the inner-sphere complexation of [Mg(H2O)6]²⁺ with Cl⁻ in water to give [MgCl(H2O)5]⁺ and H2O was studied in PBE0-D3(BJ)/SMD//B3LYP-D4 with no outer waters (remark: the same calculation in ωB97M-V/SMD missed its lab check; the method's mean absolute error on like measurements is 8.8 log units), where its log10 of the binding constant at 25 °C equals 5.0.

C2H2N3⁻ binding to [Bi(H2O)8]³⁺ in water (giving [Bi(C2H3N3)(OH)(H2O)6]²⁺ + H2O) (ligand, in any protonation state: 1,2,4-triazole) was studied in ωB97M-V/SMD//B3LYP-D4 with 12 explicit outer waters (remark: this method missed its lab check; the method's mean absolute error on like measurements is 1.8 log units), where its log10 of the binding constant at 25 °C equals 10.0 and its standard Gibbs energy of reaction at 25 °C equals -57.3 kJ/mol.

the substitution of F⁻ for H2O in [CoF(H2O)5]⁺ to form [CoF2(H2O)4] in aqueous solution was studied in PBE0-D3(BJ)/SMD//B3LYP-D4 with 12 explicit outer waters (remark: the same calculation in ωB97M-V/SMD missed its lab check; the method's mean absolute error on like measurements is 2.2 log units), where its log10 of the binding constant at 25 °C equals -1.9.

Within r²SCAN-D4/SMD//B3LYP-D4 with 12 explicit outer waters, the formation of [Zn(C6H5O3)(H2O)4]⁺ from [Zn(H2O)6]²⁺ and C6H5O3⁻ with release of 2 H2O in aqueous solution (ligand, in any protonation state: maltolate) (remark: the same calculation in ωB97M-V/SMD missed its lab check; the method's mean absolute error on like measurements is 1.9 log units; a structure keeps a stray imaginary mode) is found to have a log10 of the binding constant at 25 °C of 8.5.

Within ωB97M-V/SMD//B3LYP-D4 with no outer waters, the reaction of [Mn(NH3)5(H2O)]²⁺ with NH3 in water to give [Mn(NH3)6]²⁺ and H2O (remark: this method missed its lab check; the method's mean absolute error on like measurements is 8.1 log units) is found to have a log10 of the binding constant at 25 °C of 1.0 and a standard Gibbs energy of reaction at 25 °C of -5.9 kJ/mol.

[Ru(C2H3N3)(H2O)5]³⁺ + C2H3N3 ⇌ [Ru(C2H3N3)2(H2O)4]³⁺ + H2O in water (ligand, in any protonation state: 1,2,4-triazole) was studied in PBE0-D3(BJ)/SMD//B3LYP-D4 with no outer waters (remark: the same calculation in ωB97M-V/SMD missed its lab check; the method's mean absolute error on like measurements is 8.8 log units), where its log10 of the binding constant at 25 °C equals 9.1.

the solution-phase binding step F⁻ + [TiF5(H2O)]⁻ ⇄ [TiF6]²⁻ + H2O (solvent: water) was studied in ωB97M-V/C-PCM//B3LYP-D4 with no outer waters (remark: the same calculation in ωB97M-V/SMD missed its lab check), where its log10 of the binding constant at 25 °C equals 14.8.

Within ωB97M-V/SMD//B3LYP-D4 with 12 explicit outer waters plus a DLPNO-CCSD(T) correction found without them, the reaction [Zn(H2O)6]²⁺ + C6H5O⁻ ⇌ [Zn(C6H5O)(H2O)5]⁺ + H2O in aqueous solution (ligand, in any protonation state: phenolate) (remark: the same calculation in ωB97M-V/SMD missed its lab check; the method's mean absolute error on like measurements is 2.3 log units) is found to have a log10 of the binding constant at 25 °C of 3.7.

Within r²SCAN-D4/SMD//B3LYP-D4 with 12 explicit outer waters, the aqueous equilibrium [Pt(H2O)4]²⁺ + NH2OH ⇌ [Pt(NH2OH)(H2O)3]²⁺ + H2O (ligand, in any protonation state: hydroxylamine) (remark: the same calculation in ωB97M-V/SMD missed its lab check; the method's mean absolute error on like measurements is 1.9 log units) is found to have a log10 of the binding constant at 25 °C of 13.1.

the formation of [Pb(C2H2N3)(H2O)3]⁺ from [Pb(H2O)6]²⁺ and C2H2N3⁻ with release of 3 H2O in aqueous solution (ligand, in any protonation state: 1,2,4-triazole) was studied in LC-ωPBE-D3(BJ)/SMD//B3LYP-D4 with no outer waters (remark: the same calculation in ωB97M-V/SMD missed its lab check; the method's mean absolute error on like measurements is 8.8 log units), where its log10 of the binding constant at 25 °C equals 11.6.

Within ωB97M-V/C-PCM//B3LYP-D4 with no outer waters, the aqueous equilibrium [Ni(H2O)6]²⁺ + C8H4O4²⁻ ⇌ [Ni(C8H4O4)(H2O)5] + H2O (ligand, in any protonation state: phthalate) (remark: the same calculation in ωB97M-V/SMD missed its lab check) is found to have a log10 of the binding constant at 25 °C of 20.6.

Within r²SCAN-D4/SMD//B3LYP-D4 with 12 explicit outer waters, the aqueous equilibrium [Ga(C2O4)(H2O)4]⁺ + C2O4²⁻ ⇌ [Ga(C2O4)2(H2O)2]⁻ + 2 H2O (ligand, in any protonation state: oxalate) (remark: the same calculation in ωB97M-V/SMD missed its lab check; the method's mean absolute error on like measurements is 1.9 log units) is found to have a log10 of the binding constant at 25 °C of 4.8.

the aqueous equilibrium [Ru(CH3N5)(OH)(H2O)4]²⁺ + CH2N5⁻ ⇌ [Ru(CH3N5)2(OH)2(H2O)2]⁺ + H2O (ligand, in any protonation state: 5-aminotetrazolate) was studied in PBE0-D3(BJ)/SMD//B3LYP-D4 with no outer waters (remark: the same calculation in ωB97M-V/SMD missed its lab check; the method's mean absolute error on like measurements is 8.8 log units), where its log10 of the binding constant at 25 °C equals 17.2.

Within PBE0-D3(BJ)/SMD//B3LYP-D4 with 12 explicit outer waters, the reaction of [Pd(NH3)(H2O)3]²⁺ with NH3 in water to give [Pd(NH3)2(H2O)2]²⁺ and H2O (remark: the same calculation in ωB97M-V/SMD missed its lab check; the method's mean absolute error on like measurements is 2.2 log units) is found to have a log10 of the binding constant at 25 °C of 9.6.

Within r²SCAN-D4/SMD//B3LYP-D4 with 12 explicit outer waters, the aqueous equilibrium [SbF4(H2O)]⁻ + F⁻ ⇌ [SbF5]²⁻ + H2O (remark: the same calculation in ωB97M-V/SMD missed its lab check; the method's mean absolute error on like measurements is 1.9 log units) is found to have a log10 of the binding constant at 25 °C of -4.0.

Within ωB97M-V/C-PCM//B3LYP-D4 with no outer waters, the aqueous equilibrium [Al(HO2)2(H2O)4]⁺ + HO2⁻ ⇌ [Al(HO2)3(H2O)3] + H2O (ligand, in any protonation state: peroxide) (remark: the same calculation in ωB97M-V/SMD missed its lab check) is found to have a log10 of the binding constant at 25 °C of 18.5.